1. C6Hf2Si3W [P3m1], V_{C}^× defect (site 3 of 6), relative to the pure elements, supercell of 36 atoms: r2SCAN meta-GGA defect formation energy 1.95 eV
2. Ag-In-Bi compound Ag4InBi [F-43m], Ag_{In}^× defect, relative to the pure elements, supercell of 24 atoms: PET-OMAD-S (machine-learned potential) defect formation energy 0.47 eV